cubic Ag in Fm3̄m, #225, S substituting for Ag at the (111) coherent twin boundary, ΔE = E(site) − E(bulk site)
functional: RPBE on rescaled r2SCAN geometries (VASP)
remark: not checked against measurements
E_seg (hexagonal stacking, 0.0 Å from the fault midplane): -0.014 eV
E_seg (cubic stacking, 2.4 Å from the fault midplane): -0.014 eV

Au in Fm-3m, S on Au's site at the intrinsic stacking fault on (111), relative to its site in the bulk
functional: RPBE on rescaled r2SCAN geometries (VASP)
remark: not checked against measurements; a lower structure may be missing
E_seg (hexagonal stacking, 1.2 Å from the fault midplane): -0.112 eV
E_seg (cubic stacking, 3.6 Å from the fault midplane): -0.034 eV

cubic Mo in Im3̄m, #229, gallium impurity atom on the (110) facet, (5 4 1̄) vicinal without reconstruction, 11.5 Å wide terraces separated by steps running along [11̄1], Ga–Ga spacing 8.1 Å parallel to the steps, with respect to Ga replacing an outermost-layer Mo atom midway between steps
functional: DFT-PBEsol
remark: not checked against measurements
relative energy of the solute on a step-edge Mo lattice site: -0.21 eV
substitutional site energy at a surface-layer Mo position at the step bottom: 0.84 eV
E_site (solute adatom attached to the step, μ_Mo = E_bulk per atom): 0.02 eV
site energy as a terrace adatom (extra Mo atom referenced to the bulk): 0.81 eV

cubic GaP (gallium phosphide) in F4̄3m, #216, Mn substituting for Ga at the (111) coherent twin boundary, rotation twin, charge state -1, relative to the same bulk site on the lower-energy side of the polar boundary
functional: PBEsol on rescaled r2SCAN geometries (VASP)
remark: not checked against measurements; uncertain by about 0.005 eV from the potential step across the fault
site energy E_site in hexagonal (ABA) stacking at a distance of 1.2 Å from the central plane of the fault in the anion-face direction: -0.013 eV
site energy ΔE in a cubic stacking environment, 2.0 Å from the centre of the planar defect towards the cation-terminated face: 0.011 eV